| Crystal | Symmetry | Case | observed | Method | Remark | Result |
|---|---|---|---|---|---|---|
| Cd₂MgTe₃ | #119 | - | - | GGA-PBEsol | - | calculated density 5.153 g/cm³; average nearest-neighbor distance 2.799 Å; a-axis lattice constant 4.588 Å; cell parameter along the c axis 19.35 Å; ⟨d⟩ from the Mg site to its 4 NNs 2.786 Å |
| Zr2W | Cmmm | - | - | GGA-PBEsol | - | calculated density 10.49 g/cm³; average nearest-neighbor distance 2.806 Å; a-axis lattice constant 3.296 Å; b 14.55 Å; cell parameter along the c axis 4.838 Å; ⟨d⟩ from the Zr site to its 14 NNs 3.138 Å |
| VWS₄ | #164 | - | - | PBE+D3(BJ) | - | calculated density 5.936 g/cm³; average nearest-neighbor distance 2.373 Å; a-axis lattice constant 3.146 Å; cell parameter along the c axis 23.69 Å; ⟨d⟩ from the V site to its 6 NNs 2.342 Å |
| ordered MgGe₀.₅Si₀.₅O₃ | #146 | - | - | r²SCAN | - | calculated density 4.417 g/cm³; average nearest-neighbor distance 1.847 Å; a-axis lattice constant 4.842 Å; cell parameter along the c axis 13.62 Å; ⟨d⟩ from the Mg site to its 3 NNs 2.007 Å |
| Pb₂NbSnO₆ | #25 | - | - | GGA-PBEsol | - | calculated density 8.664 g/cm³; average nearest-neighbor distance 2.106 Å; a-axis lattice constant 4.092 Å; b 8.179 Å; cell parameter along the c axis 4.135 Å; ⟨d⟩ from the Nb site to its 5 NNs 2.000 Å |
| GeBi₃SbS₇ | #156 | - | - | rev-vdW-DF2 | - | calculated density 5.854 g/cm³; average nearest-neighbor distance 2.749 Å; a-axis lattice constant 3.976 Å; cell parameter along the c axis 21.66 Å; average distance from the S site to its first coordination shell 2.824 Å |
| MnHI | #194 | - | - | GGA-PBE | - | calculated density 3.909 g/cm³; average nearest-neighbor distance 2.146 Å; a-axis lattice constant 5.042 Å; cell parameter along the c axis 7.055 Å; ⟨d⟩ from the Mn site to its 2 NNs 1.764 Å |
| PbSnCl₄ | #166 | - | - | rev-vdW-DF2 | - | calculated density 4.311 g/cm³; average nearest-neighbor distance 2.900 Å; a-axis lattice constant 4.332 Å; cell parameter along the c axis 33.26 Å; ⟨d⟩ from the Cl site to its 3 NNs 2.900 Å |
| Sr₂ZrSnO₆ | #225 | - | - | r²SCAN | - | calculated density 5.767 g/cm³; average nearest-neighbor distance 2.215 Å; a-axis lattice constant 8.214 Å; ⟨d⟩ from the Zr site to its 6 NNs 2.067 Å |
| Pb₃ZnS₄ | #166 | - | - | GGA-PBEsol | - | calculated density 7.366 g/cm³; average nearest-neighbor distance 2.807 Å; a-axis lattice constant 4.001 Å; cell parameter along the c axis 39.76 Å; ⟨d⟩ from the S site to its 6 NNs 2.849 Å |
| Ba2ScNbO6 | Pmm2 | - | - | GGA-PBE | - | calculated density 5.843 g/cm³; average nearest-neighbor distance 2.156 Å; a-axis lattice constant 4.126 Å; b 8.324 Å; cell parameter along the c axis 4.208 Å; ⟨d⟩ from the Nb site to its 6 NNs 2.041 Å |
| Au | #139 | - | Au (phase not stated): density 19460 kg/m³ (100 K) | GGA-PBEsol | - | calculated density 18.75 g/cm³; average nearest-neighbor distance 2.849 Å; a-axis lattice constant 3.471 Å; cell parameter along the c axis 2.895 Å; ⟨d⟩ from the Au site to its 14 NNs 3.034 Å |
| Cs₂Te | #225 | - | Cs2Te (Pnma): density 4.3 g/cm³ (pycnometric) | GGA-PBE | - | calculated density 3.571 g/cm³; average nearest-neighbor distance 3.902 Å; a-axis lattice constant 9.011 Å; ⟨d⟩ from the Cs site to its 4 NNs 3.902 Å |
| ordered In₀.₂₅Sc₀.₃₇₅Al₀.₃₇₅N | #6 | - | - | GGA-PBE | - | calculated density 4.356 g/cm³; average nearest-neighbor distance 1.990 Å; a-axis lattice constant 5.993 Å; b 3.379 Å; cell parameter along the c axis 10.49 Å; cell angle beta (conventional cell) 90.25 deg |
| Ge₂SbScSe₅ | #156 | - | - | rev-vdW-DF2 | - | calculated density 5.407 g/cm³; average nearest-neighbor distance 2.745 Å; a-axis lattice constant 3.961 Å; cell parameter along the c axis 15.98 Å; average distance from the Se site to its first coordination shell 2.826 Å |
| VSe₂ | #164 | - | a = 3.359, c = 6.108 Å (octahedral coordination) | PBE+D3(BJ) | not the ground state | calculated density 6.152 g/cm³; average nearest-neighbor distance 2.469 Å; a-axis lattice constant 3.298 Å; cell parameter along the c axis 5.984 Å; ⟨d⟩ from the V site to its 6 NNs 2.469 Å |
| WNbS4 | P-6m2 | - | - | r2SCAN+D3(BJ) | - | calculated density 6.008 g/cm³; average nearest-neighbor distance 2.436 Å; a-axis lattice constant 3.248 Å; cell parameter along the c axis 12.25 Å; ⟨d⟩ from the Nb site to its 6 NNs 2.452 Å |
| Ba2CuH6 | Cmce | - | - | GGA-PBEsol | - | calculated density 4.839 g/cm³; average nearest-neighbor distance 2.052 Å; a-axis lattice constant 14.60 Å; b 5.686 Å; cell parameter along the c axis 5.690 Å; ⟨d⟩ from the Cu site to its 4 NNs 1.653 Å |
| ordered BaZr₀.₅Ti₀.₅O₃ | #123 | relaxed from a Pmm2 structure | - | GGA-PBE | - | calculated density 6.021 g/cm³; average nearest-neighbor distance 2.204 Å; a-axis lattice constant 5.821 Å; cell parameter along the c axis 4.150 Å; shortest interatomic distance involving Ti 1.998 Å |
| TaVIr2 | P4/mmm | - | - | GGA-PBEsol | - | calculated density 17.61 g/cm³; average nearest-neighbor distance 2.659 Å; a-axis lattice constant 2.805 Å; cell parameter along the c axis 7.385 Å; ⟨d⟩ from the Ir site to its 13 NNs 2.793 Å |
| MnTe | P63/mmc | -2% uniaxial strain along [11-20] | unstrained MnTe (hexagonal, P63/mmc): density 6 g/cm³ (298 K) | GGA-PBEsol | not the ground state | calculated density 7.340 g/cm³; average lateral strain 0.537 % |
| B₄NAs₃ | #160 | - | - | GGA-PBE | - | calculated density 4.848 g/cm³; average nearest-neighbor distance 1.897 Å; a-axis lattice constant 3.256 Å; cell parameter along the c axis 31.55 Å; average distance from the B site to its first coordination shell 1.977 Å |
| CPb₉ | #82 | - | - | r²SCAN | - | calculated density 9.892 g/cm³; average nearest-neighbor distance 2.736 Å; a-axis lattice constant 8.967 Å; cell parameter along the c axis 7.836 Å |
| ZnTe | - | +0.75% (001) biaxial strain | unstrained ZnTe (F-43m): density 5.636 g/cm³ (300 K) | GGA-PBEsol | - | calculated density 5.699 g/cm³; average nearest-neighbor distance 2.634 Å; shortest Zn–X distance (X in the first shell) 2.634 Å; longest Zn bond length in the first coordination shell 2.634 Å; relative change in the (001) interplanar spacing -0.850 % |